According to DFT-r2SCAN, SrIrTlH6 in No. 216 has a shear modulus of elasticity of 8 GPa and a Young modulus of 22 GPa.
According to DFT-r2SCAN, NbAu7 in No. 225 has a density of 17.18 g/cc, an E_compound − E_competing phases of 181 meV per atom, a cohesion energy of 3.68 eV atom⁻¹ and a DOS at the Fermi level of 0.55 per eV per atom.
According to r²SCAN+rVV10, Cu2BeSiS4 in I-4 has a cell volume per atom of 16.4 Å³ per atom.
At the DFT-r2SCAN level, BaRuGa3 in No. 221 shows a cell volume per atom of 22.6 Å³ per atom.